DFT results

HfW2N2 (space group Immm) by HSE06 -> lowest optical phonon at the zone centre (negative if imaginary) 68.15 cm⁻¹
AgZnInS3 (space group Cm) by r2SCAN+D4 -> mean electron effective mass 0.15 electron masses
Ba3Sr4O7 (space group Immm) by HSE06 -> calculated smallest direct gap 3.868 eV
Cd₂HgMgS₄ (space group I4̄2m, #121) by PBEsol (remark: doubtful) -> mean electronic relative permittivity 6.307, long-wavelength refractive index (mean over directions) 2.511
N₆Zn (space group C2, #5), -1.6% biaxial strain parallel to (001) by r2SCAN -> strain normal to the (001) plane 1.040 %
MgO₃Zn₂ (space group I4̄m2, #119) by PBEsol+U -> volume 11.4 Å³ per atom
As₂BeIn₂P₂Sn (space group C2, #5), at 3 GPa by PBEsol (remark: without LO-TO splitting) -> highest zone-center phonon frequency 585 cm⁻¹
NbPt (space group Amm2, #38), +0.5% uniaxial strain parallel to [001] by r2SCAN -> density of states within about 0.2 eV of the Fermi level 0.854 states/eV per atom
HfS₆V₃ (space group R3̄, #148) by HSE03 -> hole mass (harmonic mean over directions) 1.445 m_e, shear modulus (Hill average) 29.93 GPa, Young's modulus (Hill average) 72.93 GPa, elastic constant C11 72.09 GPa, elastic constant C12 21.17 GPa, elastic constant C13 24.54 GPa
AsCa₄I₂P (space group P2/m, #10) by HSE06 -> volume 30.6 Å³ per atom
AgCuSe₃Si (space group P2₁, #4) by LDA -> calculated band gap 0.38 eV
Ag2PbGeS2Se2 (space group C2) by PBEsol -> formation energy -0.28 eV per atom
Ag₂Au₂Mg₂ScZr (space group P4̄m2, #115) by r2SCAN -> resistivity from phonons at 300 K (in the basal plane) 29.63 μΩ cm, resistivity from phonons at 300 K (along c) 25.73 μΩ cm, electron-phonon coupling constant λ 0.525, electrons' mean free path at 300 K 4.855 nm
RbTaOI4 (space group C2) by rSCAN -> mean electron effective mass 1.36 electron masses
TaTiW₂ (space group Imm2, #44) by PBEsol -> volume 16.1 Å³ per atom
Ni₂Si₂Ta (space group I4/mmm, #139) by r2SCAN -> density 9.307 g/cm³, mean distance to the nearest neighbour 2.338 Å, lattice constant a 3.575 Å, lattice constant c 9.895 Å, mean distance from the Ta site to its 16 nearest neighbours 2.914 Å